When Mn2FeCuSb2 (R3m) is calculated with PET-OMat-S (machine-learned potential), the K0 is 90 GPa.

We ran GFN1-xTB (tight binding) on Nb2Mo2Se7Te (Pm) (remark: doubtful: it relaxed to a cell whose proportions differ from the given one's by over 8%) and found that its K0 is 56 GPa.

When Ni (Fm-3m) is calculated with DFT (PBE), the K0 is 195 GPa. Experimentally, it has a bulk modulus of 176 GPa (polycrystal, annealed, commercial purity).

When GaSb (P6_3/mmc) is calculated with DFT (PBE), the K0 is 53 GPa. Measurements on GaSb (cubic, F-43m) find a bulk modulus of 56.35 GPa (298 K).